Simulation summary

With r2SCAN on HSE06 geometries, we obtain for Cl on O's site next to La on Zr's site in monoclinic ZrO2 (space group P21/c) (charge +1, spin 1/2, on the O site with 3 Zr at a mean 2.09 Å, about C1 symmetry, nucleus: Zr with 7 O at 2.06 to 2.26 Å, 2.26 Å from the atom with the most spin) (remark: this charge is never the stable one; the isotropic part is numerically unsure by about 3 MHz; the isotropic part lacks core polarization; in a test radical the isotropic part was over 25% off the all-electron value) an isotropic hyperfine parameter a for zirconium-91 of 6.79 MHz. With HSE06, we obtain for $\mathrm{Si_{Hf}}$–$\mathrm{C_{O}}$ in ordered Hf$_{0.5}$Zr$_{0.5}$O$_2$ (space group #7) (polar orthorhombic phase, Hf and Zr in alternate (001) planes, charge +1, spin 1/2, on the O site with 2 Hf and 1 Zr at a mean 2.11 Å, about C1 symmetry, nucleus: Zr with 7 O at 2.09 to 2.26 Å, 3.12 Å from the atom with the most spin) (remark: the isotropic part is numerically unsure by about 3 MHz; the isotropic part lacks core polarization) an isotropic hyperfine parameter a for zirconium-91 of -13.5 MHz.